Calculated properties

Mn on an Al site at the Σ7 (321)[-111] symmetric tilt grain boundary of CsCl-structured NiAl, Al-site substitution at the loosest site, GB area per solute 0.92 nm²
functional: r²SCAN
remark: not checked against measurements
energy change on moving the solute from a substitutional site in bulk NiAl to the segregation site: -0.22 eV